DFT results

crystal	symmetry	theory	remark	result
Cu$_2$AgNi$_2$Pd	Cmmm	HSE03	-	density of states within about 0.2 eV of the Fermi energy 0.270 states/eV per atom; spin polarization near the Fermi level -8.30 %; largest atomic spin magnetic moment 0.973 μ_B
TlAs	P4/nmm	rVV10	doubtful	density of states within about 0.2 eV of the Fermi energy 0.423 states/eV per atom
GaIn$_2$As$_3$	I$\bar{4}$m2	r2SCAN meta-GGA	-	enthalpy of formation -0.40 eV/atom
TaAgO$_3$	R$\bar{3}$c	DFT (PBEsol)	without LO-TO splitting	highest optical phonon frequency at Γ 904 cm-1
TiPd2O6	P-31m	HSE06 hybrid DFT	-	calculated E$_g$ 2.13 eV
AlTaSi	Fdd2	PET-OMAD-S (machine-learned potential)	-	incompressibility 159 GPa
Li$_2$CsAsBr$_6$	R$\bar{3}$	HSE06 hybrid DFT	-	calculated direct band gap 3.987 eV
Al2AsBiTe4	P2/m	r2SCAN meta-GGA	-	density of states within about 0.2 eV of the Fermi energy 0.438 states/eV per atom